DFT results

FeCo7 in Fm-3m by r2SCAN => current spin polarisation (positive for majority spin) 58 %, smallest principal plasma frequency 7.06 eV, maximum plasma frequency over all directions 7.06 eV, ρλ 7.6 10⁻¹⁶ Ω m², ρλ along the best axis 7.6 10⁻¹⁶ Ω m², (ρλ)_max (worst axis) 7.6 10⁻¹⁶ Ω m²
Mn5Al8 in I-43m by r2SCAN => current spin polarisation (positive for majority spin) 0.00 %, smallest principal plasma frequency 1.32 eV, maximum plasma frequency over all directions 1.32 eV, ρλ 48.5 10⁻¹⁶ Ω m², ρλ along the best axis 48.5 10⁻¹⁶ Ω m², (ρλ)_max (worst axis) 48.5 10⁻¹⁶ Ω m²
Ce4Rh4Si3 in C2/c by r2SCAN => current spin polarisation (positive for majority spin) -59 %, smallest principal plasma frequency 1.23 eV, maximum plasma frequency over all directions 1.54 eV, ρλ 42.5 10⁻¹⁶ Ω m², ρλ along the best axis 35.9 10⁻¹⁶ Ω m², (ρλ)_max (worst axis) 51.2 10⁻¹⁶ Ω m²
HfV2Al4 in I4/mmm by r2SCAN => current spin polarisation (positive for majority spin) 0.00 %, smallest principal plasma frequency 1.42 eV, maximum plasma frequency over all directions 2.16 eV, ρλ 43.7 10⁻¹⁶ Ω m², ρλ along the best axis 34.9 10⁻¹⁶ Ω m², (ρλ)_max (worst axis) 88.4 10⁻¹⁶ Ω m²